Calculated properties

ωB97M-V//ωB97X-D3(BJ) gives the gas-phase dissociative electron attachment e⁻ + Si3Cl8 → SiCl3SiCl2SiCl2 + Cl⁻ (parent molecule: octachlorotrisilane) (remark: not checked against measurements) a thermodynamic threshold (T = 0 K) of 1.02 eV.

LDA gives polar orthorhombic (Pca21) ZrO2 with Ta on 12.5% of the cation sites and N on 6.25% of the anion sites (stress-free, one quasi-random Zr28Ta4O60N4 cell, uniform polarization reversal with oxygen crossing the cation planes, through Pbcm) (remark: not checked against measurements) an energy barrier for polarization reversal of 124.8 meV per formula unit, an energy offset of the reversed-polarization state from the starting state, without dopant migration of 8.4 meV per formula unit and a c-axis spontaneous polarization, half the polarization change on switching of 65.5 μC cm⁻².

r2SCAN-D4//ωB97X-D3(BJ) predicts that the gas-phase dissociative ionization e⁻ + AlF3(py) → AlF3 + pyridine⁺ + 2 e⁻ (py: pyridine) (remark: not checked against measurements) has a thermodynamic threshold (T = 0 K) of 10.71 eV.

HSE06 predicts that a doubly H-occupied O vacancy in amorphous InGaZnO₄ (EF = CBM, chemical-potential references ½O₂, ½H₂) (remark: a learned potential made the glass; not checked against measurements) has a standard deviation of the formation energy over sites, charge state +2 of 0.40 eV.

transition-state theory on ωB97M(2)//PBE0-D3(BJ) gives the gas-phase reaction TiI4 + H2O → TiI3(OH) + HI (remark: not checked against measurements; the barrier from the reactants' complex may be much higher) a log10(k′/s⁻¹), with k′ the pseudo-first-order rate constant at 100 Pa co-reactant and 200 °C of -3.4, a log10(k′/s⁻¹), with k′ the pseudo-first-order rate constant at 100 Pa co-reactant and 300 °C of -2.1 and a log10(k′/s⁻¹), with k′ the pseudo-first-order rate constant at 100 Pa co-reactant and 400 °C of -1.2.

r2SCAN predicts that a substitutional Hf impurity at the Sc site in monoclinic ScAl₇N₈ in Cm, monoclinic (ordered alloy) has a Q_Bader(Hf), q = +1 of 2.33 e.

PBEsol gives amorphous-phase W₄₅N₃₀O₂₅ (rapidly cooled from the liquid state) (remark: not fully relaxed; a learned potential made the glass) a mass-to-volume ratio m/V of 11.9 g/cm^3.

CCSD(T)//ωB97X-D3(BJ) gives the gas-phase dissociation CH2CN → CN + CH2 (parent molecule: cyanomethyl radical) (remark: not checked against measurements) a BDE at 0 K of 5.81 eV.

PBEsol predicts that TiRhSi in Pnma (r2SCAN structure, axes b < a < c) has a ρλ along the a axis at constant λ of 20.9 ×10⁻¹⁶ Ω m², a ρ₀λ product along b (constant mean free path approximation) of 14.8 ×10⁻¹⁶ Ω m², a c-axis ρ₀λ figure of merit in the constant-mean-free-path approximation of 12.3 ×10⁻¹⁶ Ω m² and a resistivity scaling figure of merit ρλ (constant-λ approximation, from orientation-averaged σ) of 15.2 ×10⁻¹⁶ Ω m².

optB88-vdW//rev-vdW-DF2 gives the reaction CH3CC* → CH2CC* + H* on Si-terminated tetragonal MoSi2(112) (remark: not checked against measurements; the surface itself rearranges) a surface reaction energy ΔE, each adsorbate in its own cell of 0.45 eV.

HSE06 gives a dangling bond on an N atom bonded to two Si and one Al, near Si₃N₄/polar-Al₀.₂₅Ga₀.₇₅N interfaces (1.1 Å into the amorphous Si3N4 from interface 1, the metal face, (0001), of Al0.25Ga0.75N against Si3N4) (remark: one site in one model; the carrier is trapped on other atoms nearby; this method missed its lab check) a 0/-1 trap level above the Al₀.₂₅Ga₀.₇₅N valence band edge of 1.23 eV, an EC − Et (0/-1, Al₀.₂₅Ga₀.₇₅N) of 2.49 eV, a 0/-1 CTL referenced to the VBM of amorphous Si₃N₄ of 0.54 eV and a thermodynamic transition level (0/-1), energy below the conduction band minimum of amorphous Si₃N₄ of 3.90 eV.

HSE06 ΔSCF on r2SCAN geometries gives an O atom (neighbours In at 2.03 Å (which has 5 O), In at 2.07 Å (6 O), In at 2.14 Å (6 O); 3.11 Å from the defect) at an O vacancy holding one H (charge +1; as H on metal; the missing O was bonded to 3 In and 1 Zn; nearest metals In at 2.0 Å, In at 2.3 Å, In at 2.5 Å, Zn at 2.6 Å and Zn at 2.6 Å) in amorphous InZnO_x (In/Zn = 1/1) (remark: not checked against measurements; a learned potential made the glass; without the cell's charged background, about 0.2 eV higher per unit of positive charge) a XPS chemical shift ΔEb of the O 1s level relative to its mean in the defect-free film of -0.28 eV.

HSE06 gives an adatom of Cr on free-standing monolayer 2H-MoTe2 (remark: the same atoms are lower as another defect; the spin is unsure; may be a broken-symmetry spin state; such sites, shapes and spins missed their lab check) a μ_spin, net, at charge -1 of 3 μB.

RPBE//rev-vdW-DF2 predicts that Mo(CH₂CHCHCH₂)₂* + O* -> Mo(CH₂CHCHCH₂)* + CH₂CHCH(CH₂)O* on Mo (110) (remark: a lower path, on which other bonds change too, may exist; the barrier may be too low, as DFT didn't follow the whole path; the barrier may be far too high, as the path may not begin at the reactant's lowest pose) has a transition-state energy relative to the separately adsorbed reactants of 2.69 eV.

r2SCAN+rVV10//rev-vdW-DF2 gives CH3 adsorbed on Ru/Si-terminated CsCl-type RuSi(110) (remark: the same calculation in rev-vdW-DF2 missed its lab check on binding energies) a Gibbs adsorption energy within the harmonic approximation at 200 °C and 10 Pa of -0.50 eV, a Gibbs adsorption energy within the harmonic approximation at 300 °C and 10 Pa of -0.27 eV and a Gibbs adsorption energy within the harmonic approximation at 400 °C and 10 Pa of -0.05 eV.

r2SCAN predicts that the F-O pair (F off-centre on a vacant Al site and interstitial O) in cubic Al in Fm-3m, cubic (108-site supercell, F–O distance 2.67 Å, no shared host neighbors, F coordinated by 3 Al and O by 3 Al) has a change in relaxation volume upon pair formation of -1.3 Å3, a greatest distance moved by a host atom of 0.17 Å, a partial charge on fluorine from Bader analysis of -1.04 e, a minimum F-Al distance of 1.94 Å, an off-centre shift of fluorine relative to its lattice site of 1.57 Å and a partial charge on oxygen from Bader analysis of -1.75 e.

In the lab, Ge (Fd-3m) shows a defect level above the valence band of 0.23 eV (for Ni, acceptor, 0/-, substitutional) and a defect level below the conduction band of 0.3 eV (for Ni, acceptor). HISS predicts that substitutional Ni in diamond-cubic Ge (total spin moment of 2 μB in the 0 charge state and 1 μB in the -1 charge state) (remark: the spin is unsure; this method missed its lab check) has a (0/-) CTL above the VBM of 0.14 eV and a (0/-) CTL below the CBM of 0.92 eV.

scalar-relativistic r2SCAN gives the isolated neutral Kr–Ru diatomic system (lowest state found, a positive value means Ru is the positive end of the dipole) an electric dipole moment μ(r = 0.8 Å) of -1.05 D, an electric dipole moment μ(r = 0.9 Å) of 0.31 D, an electric dipole moment μ(r = 1 Å) of 0.64 D, an electric dipole moment μ(r = 1.1 Å) of -0.49 D, an electric dipole moment μ(r = 1.2 Å) of 0.12 D and an electric dipole moment μ(r = 1.3 Å) of 0.37 D.

r2SCAN+rVV10 gives the short-circuited TiN(111)/Pca2_1-Hf₀.₅Zr₀.₅O₂(001)/TiN(111) heterostructure with each electrode terminated by its Ti plane (8 cation planes thick, ordered alloy, rock-salt TiN strained to fit the film, abrupt single-domain model, polarization counted from cubic fluorite, with 1/6 O removed for each outermost cation at its top interface, polarized toward the top interface, planes counted from the interface that the polarization points away from) (remark: not checked against measurements) a local density of states at the Fermi energy in cation plane 1 of 0.22 per eV per cation, a local density of states at the Fermi energy in cation plane 2 of 0.013 per eV per cation, a local density of states at the Fermi energy in cation plane 3 of 0.0022 per eV per cation, a local density of states at the Fermi energy in cation plane 4 of 0.00060 per eV per cation, a local density of states at the Fermi energy in cation plane 5 of 0.0023 per eV per cation and a local density of states at the Fermi energy in cation plane 6 of 0.024 per eV per cation.

rev-vdW-DF2 predicts that Ru(C₂H₅)(CO)* dissociation into Ru(C₂H₅)* and CO* on Ru(10-15) (remark: this method puts whole depositions too far uphill) has a surface reaction energy ΔE, each adsorbate in its own cell of -0.27 eV.

r2SCAN+rVV10 predicts that H/Rh(111) with 8.0 H atoms nm⁻² adsorbed on the originally clean surface (simulation cell with a 0.75 nm² cross-section parallel to the surface) (remark: from a provisional projection; its electronic state is in doubt; r2SCAN+rVV10's magnetism here may be an artefact) has an avg. H-Rh ICOHP (fcc hollow, added H bonded to 3 Rh) of -1.64 eV and a mean hydrogen–rhodium bond order from ICOBI for added hydrogen bound to 3 rhodium atoms in a face-centered cubic hollow site of 0.24.

r2SCAN on r2SCAN+rVV10 geometries gives one Xe atom in SiO₂ in the amorphous state (bottleneck geometry for a single cell: centre to nearest atom of the empty glass 2.07 Å, ring composition 7 Si and 7 O, shortest guest–glass separation Xe···O 2.79 Å) (remark: not checked against measurements; a learned potential made the glass) a gas permeation barrier, taken as the maximum insertion energy along the easiest path through the glass with respect to the free gas of 3.14 eV and a diffusion energy barrier ΔE_diff (top of the easiest pathway through the glass, with the lowest-energy site as zero) of 2.94 eV.

r2SCAN-D4//ωB97X-D3(BJ) gives gaseous BH(PH3) (name: hydrido(phosphine)boron) a ΔE(triplet → singlet) excluding zero-point energy of 0.33 eV.

ωB97X-D3(BJ) gives the transition state of the gas-phase ligand exchange Cu(acac)2 + AlH3 → CuH(acac) + AlH2(acac) (doublet path, step 1 of 2; acac: acetylacetonate) an Al–O separation for the bond created by the reaction of 1.88 Å and a Mayer bond order of the new Al–O bond made by the reaction of 0.54.